Computed values

SrCuSF (P4/nmm), (100) surface, 5.8 Å film
functional: HISS
IP: 4.45 eV

SrTeF6 (C2/m)
functional: HSE06
theoretical lowest direct bandgap: 5.679 eV

V3Al (P4/mmm), (110) surface plane, film 6.5 angstroms in thickness
functional: r²SCAN
surface energy per unit area: 2.54 J m⁻²

CrHfAs2 (P-3m1), tantalum at the hafnium position (TaHf), sublattice concentration 1/8
functional: PBEsol+DMFT
largest persistent d-electron local moment in the paramagnet: 3.269 μB
largest equal-time local magnetic moment of any d shell: 3.524 μB

PtPdSi2 (Pmc21)
functional: LDA
DOS within ~0.2 eV of EF: 0.249 states/eV per atom

Sr2Bi2O5 (P21/c), zinc at the bismuth position (ZnBi), sublattice concentration 1/8
functional: MS1
remark: doubtful: it includes the strain energy of another functional's geometry
ΔE_sub: 1.31 eV

CsRbNbVN4 (F-43m)
functional: r²SCAN
average volume per atom: 19.7 Å³/atom

FeCoPt (P-6m2), (11-20) surface plane, film 8.2 angstroms in thickness
functional: PBEsol
magnetic moment: 1.68 μB/atom